HSE06+SOC run on CaIr2P2 (P3_221, no. 154) finished: thermopower of the undoped material at 300 K assuming DOS-proportional scattering = -110 μV/K, thermopower of the undoped material at 600 K assuming DOS-proportional scattering = -120 μV/K, thermopower of the undoped material at 900 K assuming DOS-proportional scattering = -109 μV/K